Calculated properties

Ni substituting for Ti at the (131) twin boundary in C54 TiSi2 (substituting for Ti 1.3 Å from the boundary plane, one solute atom per 0.73 nm², with a the shortest axis and c the longest) was studied in r2SCAN meta-GGA (remark: not checked against measurements), where its E_seg vs. substitutional solute in bulk TiSi2 (E_seg < 0: segregation favored) equals -0.15 eV.